We ran r2SCAN+rVV10 on Pt3 Se4 Sn4 [P1, #1] and found that its net spin moment is 0.0 μB per atom.
We ran r2SCAN on AcTh2P3 [Immm] and found that its net spin moment is 0.0 μB per atom.
We ran r2SCAN on Nb4VS4 [C2/m] and found that its net spin moment is 0.0 μB per atom.
When Ce1 O48 Sn16 Tc1 Zr6 [P3, #143] is calculated with r2SCAN (remark: the magnetic order is undecided), the net spin moment is 0.0 μB per atom.
When Ca2 O5 Si1 Sr1 [I4/mcm, #140] is calculated with r2SCAN, the net spin moment is 0.0 μB per atom.
When Pt4Ga3Ge4 [P63mc] is calculated with r2SCAN, the net spin moment is 0.0 μB per atom.
When Be1 Cs2 Se2 Si1 Te2 [C2, #5] is calculated with r2SCAN, the net spin moment is 0.0 μB per atom.
When Ga9 Li2 Na1 Nb4 Ti4 [P4/nmm, #129] is calculated with r2SCAN+rVV10, the net spin moment is 0.0 μB per atom.
When Rh1 Se2 Ta6 [I4/mmm, #139] is calculated with rev-vdW-DF2, the net spin moment is 0.0 μB per atom.
We ran r2SCAN on Tc5Ge3 [I4/mcm] and found that its net spin moment is 0.0 μB per atom.
When La1 S6 Y1 Zr2 [P21/m, #11] is calculated with r2SCAN, the net spin moment is 0.0 μB per atom.
When Ba1 Cu2 Se2 [I4/mmm, #139] is calculated with r2SCAN, the net spin moment is 0.0 μB per atom.
We ran r2SCAN on C2 Ge2 Ta3 [R-3m, #166] and found that its net spin moment is 0.0 μB per atom.
We ran r2SCAN+rVV10 on Cd1 N4 Sn2 Zn1 [I-4, #82] and found that its net spin moment is 0.0 μB per atom.
When Al1 In1 P2 [I-42d, #122] is calculated with HSE06+D3, the net spin moment is 0.0 μB per atom.
When Co1 F12 Li1 Mg4 [P21/m, #11] is calculated with r2SCAN, the net spin moment is 0.0 μB per atom.
We ran r2SCAN on PrWN3 [Pnma] (remark: 4f moments left out) and found that its net spin moment is 0.0 μB per atom.
We ran r2SCAN+D4 on Al1 Cl1 Te3 Ti1 [P2/m, #10] and found that its net spin moment is 0.0 μB per atom.
We ran r2SCAN on Au2Ti2Ta2N3 [R-3m] and found that its net spin moment is 0.0 μB per atom.
We ran r2SCAN on Y3Cu3P4 [R-3m] and found that its net spin moment is 0.0 μB per atom.
When Mo5 Pb1 Sb1 Tc3 W10 [Amm2, #38] is calculated with r2SCAN+rVV10, the net spin moment is 0.0 μB per atom.
We ran HSE06 on RbKTa2Te2O12 [P312] and found that its net spin moment is 0.0 μB per atom.
When Ti3GeO8 [P4122] is calculated with r2SCAN, the net spin moment is 0.0 μB per atom.
When Bi12 In19 Ir1 O48 [P1, #1] is calculated with r2SCANh, the net spin moment is 0.0 μB per atom.
We ran r2SCAN+rVV10 on CO2 [I-42d] and found that its net spin moment is 0.0 μB per atom.
When Cu2 K1 Na1 Se2 [P-3m1, #164] is calculated with HSE06, the net spin moment is 0.0 μB per atom.
We ran r2SCAN on As2 Li1 Na1 Zn2 [I-42d, #122] and found that its net spin moment is 0.0 μB per atom.
We ran r2SCAN on Bi2MgO6 [Pbcn] and found that its net spin moment is 0.0 μB per atom.
When Ir2TiAl [P4/mmm] is calculated with r2SCAN, the net spin moment is 0.0 μB per atom.
When Sc2Ir2O7 [Fd-3m] is calculated with r2SCAN, the net spin moment is 0.2 μB per atom.
We ran HSE06+D3 on B2 Bi2 O7 Zn1 [P-421m, #113] and found that its net spin moment is 0.0 μB per atom.
When In1 Nb8 S1 Se6 Ta8 [Cm, #8] is calculated with r2SCAN+rVV10, the net spin moment is 0.0 μB per atom.